First-principles data

compound & symmetry & system & functional & remark & result \\
\hline
(0001)-oriented NiPt surface & P-3m1, trigonal & - & r2SCAN & - & H$_2$O adsorption energy using the regularized-restored SCAN (r²SCAN) functional -0.26 eV \\
Hf$_2$Pd$_5$Au & P4/mmm, tetragonal & - & r2SCAN & - & net magnetic moment μ 0.00 μB/atom \\
Ca$_3$Sc$_8$ThO$_{16}$ & P2$_1$, monoclinic & - & r2SCAN & - & theoretical density 4.80 g/cm^3; energy relative to competing phases 64 meV per atom; energy of cohesion 6.82 eV atom⁻¹; total density of states (TDOS) at E$_F$ 0.19 per eV per atom \\
FeNi2Te & Amm2 & - & r2SCAN & the magnetic order is undecided & highest magnetic moment on any atom 3.12 μ_B; spontaneous magnetization 0.70 T; absolute value of the spin polarization at E$_F$ 21 %; min(E$_{non}$-FM) − E$_{FM}$ 0.0 meV per magnetic atom \\
(0 0 1)-oriented AgPd$_7$O$_{12}$ surface & P2/m, monoclinic & slab: large & r2SCAN & - & OH adsorption energy using the regularized-restored SCAN (r²SCAN) functional 0.84 eV; OOH adsorption energy using the regularized-restored SCAN (r²SCAN) functional 3.97 eV; r²SCAN relative adsorption energy ΔΔE_ads(OH − OOH) -3.13 eV \\
(1 1 2)-oriented TaPt$_5$Be surface & P4/mmm, tetragonal & - & r2SCAN & - & work function Φ 5.32 eV \\
BeCN2 & I-4m2 & - & HSE06 & - & calculated minimum vertical gap between the valence and conduction bands 5.53 eV \\
Co$_{15}$Ge$_4$Si$_{26}$ & C2/m, monoclinic & - & r2SCAN & - & theoretical density 5.51 g/cm^3; energy relative to competing phases 43 meV per atom; energy of cohesion 4.95 eV atom⁻¹; total density of states (TDOS) at E$_F$ 0.33 per eV per atom \\
MgAl2SiSb4 & I-4 & - & HSE06 with spin-orbit coupling & - & difference between the direct and fundamental band gaps (HSE06+SOC) 0.11 eV; SOC-induced band gap narrowing (HSE06) 0.21 eV \\
BaNi$_2$(AsO$_4$)$_2$ & R-3, rhombohedral & - & r²SCAN+U+rVV10 & - & theoretical density 5.39 g/cm^3; energy relative to competing phases -24 meV per atom \\
WSi$_2$ & C2/c, monoclinic & - & r2SCAN & - & total density of states (TDOS) at E$_F$ 0.05 per eV per atom \\
(1 1 0)-oriented orthorhombic GeS$_2$ surface & Fdd2, orthorhombic & - & r²SCAN+rVV10 & - & E$_{surf}$ 0.41 J/m^2 \\
AcTeBr & Pnma, orthorhombic & - & r2SCAN & - & theoretical density 5.94 g/cm^3; energy relative to competing phases 55 meV per atom; energy of cohesion 4.47 eV atom⁻¹ \\
Na$_2$Sr$_4$Zn$_5$Si$_5$ & R3m, rhombohedral & - & r²SCAN+rVV10 & - & mean atomic volume 22.9 Å3/atom \\
Sc$_2$Co$_3$Ga & R-3m, rhombohedral & - & r2SCAN & - & ΔE$_f$ -0.39 eV atom⁻¹ \\
Li3NiFeSc3O8 & R-3m & neutral nickel vacancy, in the nickel-rich limit & r²SCAN+U & - & defect formation enthalpy ΔH$_f$ 0.28 eV \\
Mg$_2$SiS$_2$O$_6$F$_8$ & C2/m, monoclinic & - & r²SCAN+rVV10 & - & net magnetic moment μ 0.00 μB/atom \\
CaMgS$_2$ & R-3m, rhombohedral & - & DD-RSH-CAM & - & calculated energy by which the lowest direct gap exceeds the band gap with the DD-RSH-CAM functional 0.88 eV \\
Sc$_2$ZrGe$_5$Se & Pmmn, orthorhombic & - & r2SCAN & - & net magnetic moment μ 0.00 μB/atom \\
NiPd$_3$Ge$_4$ & P2$_1$/m, monoclinic & - & r2SCAN & - & K$_0$ 140 GPa \\
FeNbO$_4$ & Cc, monoclinic & - & HSE06 & - & ΔE$_f$ -2.31 eV atom⁻¹ \\
Sr$_3$MoO$_6$ & R-3, rhombohedral & - & a learned potential, on a structure that the potential relaxed and DFT didn't & - & V$_{MLIP}$ (MLIP-relaxed geometry, not DFT-relaxed) 14.62 Å3/atom; E$_f$ (MLIP energy and geometry, not DFT-relaxed) -2.846 eV atom⁻¹; MLIP energy above competing phases (MLIP-relaxed structure, no DFT relaxation) 38 meV per atom \\
ZrSn2 & Cmcm & (021) surface & r2SCAN & - & E$_{surf}$ 0.87 J/m^2 \\
AgTaO$_3$ & R-3c, rhombohedral & - & HSE06 & - & calculated VBM–CBM gap 3.41 eV \\
Ni$_3$W$_7$O$_{20}$ & C2/m, monoclinic & - & r2SCAN & - & theoretical density 9.19 g/cm^3; energy relative to competing phases 85 meV per atom; energy of cohesion 6.22 eV atom⁻¹; total density of states (TDOS) at E$_F$ 0.14 per eV per atom \\
LaPd2Ga3 & P6/mmm & (11-21) surface & PBEsol & - & E$_{surf}$ 1.29 J/m^2 \\
Sc4NbC4 & C2/m & - & r2SCAN & - & mean atomic volume 13.9 Å3/atom \\
MgPt2Cu & P4/mmm & - & r2SCAN & - & mean atomic volume 14.3 Å3/atom \\
CaSnO$_3$ & Pnma, orthorhombic & H interstitial defect ($\mathrm{H_{i}}$) & derived from HSE06, and from a hydrogen-like model (on r²SCAN's band mass), and from the study of a defect (r²SCAN, against HSE06's band edges) & - & E$_{form}$(H⁺) at the H donor level 2.25 eV \\
perovskite TbCrO$_3$ & - & H interstitial defect ($\mathrm{H_{i}}$) & r²SCAN+U & 4f moments left out & E$_b$ of one added H atom -2.41 eV; relaxation volume of one H interstitial 9.2 Å³; difference in total cell magnetic moment (with minus without one interstitial H atom) 1 μ_B \\
LiCr$_2$N$_3$ & P-3m1, trigonal & - & r2SCAN & - & theoretical density 4.78 g/cm^3; energy relative to competing phases 116 meV per atom; energy of cohesion 4.47 eV atom⁻¹; total density of states (TDOS) at E$_F$ 0.54 per eV per atom \\
ScNi$_6$Ge$_4$ & P-6m2, hexagonal & C interstitial defect ($\mathrm{C_{i}}$) & r2SCAN & - & E$_b$ of one added C atom -2.60 eV; relaxation volume of one C interstitial 7.9 Å³; difference in total cell magnetic moment (with minus without one interstitial C atom) 0.00 μ_B \\